DFT results

Formula	Functional	d$_{TS}$(C–C) of the breaking bond [Å]	ν$_{imag}$ of the transition state (magnitude, slab frozen) [cm-1]	net Bader charge on the adsorbate in the activated complex [e]	ΔE$_{ZPE}$‡ for the forward reaction [eV]
cyclo[C(CHC)CCCHCH]* fragmentation to cyclo[CCCCHCH]* + CHC* on the (10$\bar{1}$5) surface of ruthenium	rev-vdW-DF2	2.04	483	-1.61	-0.09